DFT results

InCuMg2Se4 [I-42m] by PBEsol -> lowest optical phonon at the zone centre (negative if imaginary) 60.78 cm⁻¹
LuTaO4 [Cmc21] by HSE06 -> calculated smallest direct gap 5.482 eV